DFT results

Within r2SCAN molecular dynamics, one impact of a neutral 50 eV Ar atom on Si(100)-(2×1), with one Cl on each dimer atom (incident at 75° from the normal, on a line that passes 0.97 Å from Cl 1.9 Å above the top and 0.70 Å from Cl 1.9 Å above the top, slab at 0 K, depths below the host's highest atom, negative above it) (remark: one trajectory, not a mean) is found to have a depth of the impinging particle after 118.4 fs of simulation time of -5.82 Å.

Within r2SCAN molecular dynamics, one impact of a neutral 25 eV Ne atom on clean Cu(111) surface (incident along the normal, aimed at a point 0.1 Å from the highest Cu atom, on a line that passes 0.10 Å from Cu at the top and 1.36 Å from Cu 2.1 Å below the top, slab at 0 K, depths below the host's highest atom, negative above it) (remark: the pseudopotentials make the closest collision's repulsion too low; one trajectory, not a mean) is found to have a depth of the impinging particle after 30.9 fs of simulation time of -1.85 Å, a depth of the impinging particle after 38.2 fs of simulation time of -2.48 Å and a depth of the impinging particle after 45.5 fs of simulation time of -3.11 Å.

One impact of a neutral 25 eV He atom on bare W(100) (incident along the normal, on a line that passes 1.08 Å from W at the top and 1.44 Å from W 1.5 Å below the top, slab at 0 K, depths below the host's highest atom, negative above it) was studied in r2SCAN molecular dynamics (remark: one trajectory, not a mean), where its depth of the impinging particle after 12.4 fs of simulation time equals 0.37 Å, its depth of the impinging particle after 15.1 fs of simulation time equals 0.72 Å, its depth of the impinging particle after 19.1 fs of simulation time equals 0.47 Å, its depth of the impinging particle after 20.6 fs of simulation time equals 0.52 Å, its depth of the impinging particle after 28.7 fs of simulation time equals -0.03 Å and its depth of the impinging particle after 33.5 fs of simulation time equals -1.29 Å.

One impact of a neutral 6.8 eV Xe atom on bare Pt(111) (incident at 30° from the normal, on a line that passes 1.34 Å from Pt at the top and 1.09 Å from Pt at the top, slab at 0 K, depths below the host's highest atom, negative above it) was studied in r2SCAN molecular dynamics (remark: one trajectory, not a mean), where its depth of the impinging particle after 122.4 fs of simulation time equals -1.94 Å, its depth of the impinging particle after 152.4 fs of simulation time equals -2.17 Å, its depth of the impinging particle after 210.3 fs of simulation time equals -2.89 Å, its depth of the impinging particle after 267.3 fs of simulation time equals -3.65 Å, its depth of the impinging particle after 296 fs of simulation time equals -4.03 Å and its depth of the impinging particle after 353.5 fs of simulation time equals -4.77 Å.

One impact of a neutral 14 eV Ar atom on (0001) surface of graphite (incident at 45° from the normal, on a line that passes 1.26 Å from C at the top and 0.43 Å from C at the top, slab at 0 K, depths below the host's highest atom, negative above it) was studied in r2SCAN molecular dynamics (remark: one trajectory, not a mean), where its depth of the impinging particle after 46.8 fs of simulation time equals -1.64 Å, its depth of the impinging particle after 59.1 fs of simulation time equals -1.83 Å, its depth of the impinging particle after 71.3 fs of simulation time equals -2.11 Å, its depth of the impinging particle after 83.3 fs of simulation time equals -2.44 Å, its depth of the impinging particle after 95.3 fs of simulation time equals -2.77 Å and its depth of the impinging particle after 107.3 fs of simulation time equals -3.11 Å.

One impact of a neutral 25 eV Ar atom on chlorinated monoclinic HfO2(-111), with 2.3 terminal Cl and 6.9 bridging Cl per nm² (incident along the normal, on a line that passes 0.48 Å from Cl 1.1 Å above the top and 1.72 Å from Hf 0.6 Å below the top, slab at 0 K, depths below the host's highest atom, negative above it) was studied in r2SCAN molecular dynamics (remark: one trajectory, not a mean), where its depth of the impinging particle after 1.2 fs of simulation time equals -4.77 Å, its depth of the impinging particle after 7.1 fs of simulation time equals -4.12 Å, its depth of the impinging particle after 13 fs of simulation time equals -3.47 Å, its depth of the impinging particle after 19.3 fs of simulation time equals -2.83 Å, its depth of the impinging particle after 23.9 fs of simulation time equals -2.46 Å and its depth of the impinging particle after 29.7 fs of simulation time equals -2.19 Å.